First-principles data

HfO2 in Pca21, F on O's site next to Ti on Hf's site, charge +2, spin 1/2, on the O site with 3 Hf at a mean 2.10 Å, about C1 symmetry, nucleus: Hf with 7 O at 2.02 to 2.33 Å, 2.33 Å from the atom with the most spin by HSE (remark: the electron may be partly the host's own) => Voronoi atomic spin population ρ -0.004 electrons, Nd↑ − Nd↓ in the atom's PAW sphere -0.004 electrons
amorphous SiO₂ on an amorphous InGaZnO₄ substrate (structural model 2), added Cl atom (bonded to 2 Ga at 2.26 to 2.48 Å with an angle of 120°; 6.4 Å into the amorphous InGaZnO4 from the interface) at an O vacancy with added Cl (charge +1; 6.4 Å into the amorphous InGaZnO4 from the interface) in a stack by HSE (remark: one small model of the interface; includes a wider rearrangement of the stack) => IAO atomic charge of chlorine in the electronic ground state -0.11 e
amorphous 2:3:1 indium-gallium-zinc oxide, O atom (bonded to 1 In and 3 Ga at 1.88 to 2.55 Å), quenched sample no. 3, free of defects by HSE06 on r2SCAN geometries (remark: such values missed their lab check; a learned potential made the glass) => nuclear quadrupole coupling constant C_Q of ¹⁷O 4.74 MHz
clean Si(111) 2×2, adatom/rest-atom reconstructed, C atom (bonded to 3 H and Si; C-Si 1.85 Å; one of 2 alike) of intact adsorbed SiMe3(NMe2), 0.65 nm⁻² coverage by PBEsol ΔSCF on r2SCAN+rVV10 geometries (remark: its lab check passed, but had no case like this; the real surface's full reconstruction is left out) => EB(C 1s) (adsorbate-free surface E_vac = 0, calibrated to one experimental line) 289.78 eV
gaseous V(NtBu)Cl3⁻, doublet, anion of: (tert-butylimido)trichlorovanadium by ωB97X-D3(BJ) => Hirshfeld atomic charge of V 0.28 e, sum of Hirshfeld atomic charges over the N-t-Bu ligand -0.28 e, Hirshfeld partial charge on each chlorine atom -0.33 e, Hirshfeld atomic spin population of vanadium 1.05, Hirshfeld ρ_spin(NtBu) -0.16, Hirshfeld spin population on each Cl atom 0.05
elementary step SiH₂I₂* → SiHI₂* + H* on NbSi₂(101̄2) (Si termination) with N(CH₃)₂ pre-adsorbed at 3.9 per nm², lateral cell area: 1.53 nm² by r2SCAN+rVV10//rev-vdW-DF2 (remark: not checked against measurements; an adsorbed state may be short-lived; it may split as it lands; the surface itself rearranges; a bond is so stretched that an adsorbate may be little more than its pieces; the layer rearranges into a higher form than its reference, and a lower one may exist) => reaction energy at infinite separation of the adsorbed species -0.79 eV
structural model 2 of SiO₂ on (111)-oriented Si, O atom (bonded to 2 Si at 1.60 to 1.62 Å with an angle of 161°; 4.1 Å from the defect's centre; 1.9 Å into the amorphous SiO2 from the interface) at a Si dangling bond (backed by three Si, a centre of the Pb family) (charge 0; spin moment 1 μB; 1.1 Å into the Si from the interface) in a stack by PBEsol ΔSCF on HSE06 geometries (remark: atoms' shifts narrowly missed their lab check; one small model of the interface) => oxygen 1s chemical shift excluding final-state screening, referred to the average photoemission line inside the amorphous SiO₂ film without the defect 0.04 eV, total minus initial-state O 1s BE shift, both measured from the mean line inside the amorphous SiO₂ with the defect absent -0.53 eV
GaN in the flat-layer P6_3/mmc-type hexagonal structure (planarity imposed), with Zn on 16.7% and Ge on 16.7% of cation sites, cell and ions relaxed to zero stress, single Ga₃₂Zn₈Ge₈N₄₈ SQS cell by r²SCAN (remark: the same calculation in HSE06 missed its lab check) => calculated bandgap (counting any defect levels) 1.1 eV
α-aluminium oxide in R3̄c, rhombohedral, La–vacancy defect pair (La_Al–V_O), net magnetization 1 μB (q = +3), 0 μB (q = +2) by DD-r2SCAN (remark: such values missed their lab check) => structural relaxation energy of the q = +3 state from the atomic positions of the q = +2 state 1.59 eV, Huang-Rhys parameter for charge state +3, from the relaxed geometry of charge state +2 24, effective phonon frequency ħΩ for charge state +3 in the +3/+2 configuration coordinate diagram 58 meV, structural relaxation energy of the q = +2 state from the atomic positions of the q = +3 state 1.74 eV, Huang-Rhys parameter for charge state +2, from the relaxed geometry of charge state +3 25, effective phonon frequency ħΩ for charge state +2 in the +3/+2 configuration coordinate diagram 64 meV
β-Si₃N₄(0001) functionalized with NH₂ at 6.0/nm² and NH at 6.0/nm², band of the bend of NH bonded to two Si (mixed with the antisymmetric Si-N stretch of NH bonded to two Si; one mode per cell) at the reacting site after the step N-H* + Hf(OMe)4 → N-Hf(OMe)3* + MeOH, A_cell = 1.5 nm² by r2SCAN+rVV10 (remark: such values missed their lab check in r2SCAN+rVV10; the product may have lower forms) => harm. freq. 1163 cm^-1, harmonic vibrational frequency upon H-to-D isotopic substitution 1002 cm^-1
cyclic surface species [CH(SiI₂)CHCHCHCH] on the Si termination of Mo₅Si₃(110) by rev-vdW-DF2 (remark: some starts fell apart, so it may be short-lived) => longest C-C bond length in the adsorbate 1.57 Å
Ru(EtCp)2 adsorbed on Ru(10-15) precovered with 1.2 (EtCp) per nm², lateral cell area: 1.69 nm² by rev-vdW-DF2 (remark: an adsorbate's ring lies on the surface, and has nearly left its metal; an adsorbed state may be short-lived) => internal Ru-H bond length of the adsorbate 1.86 Å, internal C-H bond length of the adsorbate 1.17 Å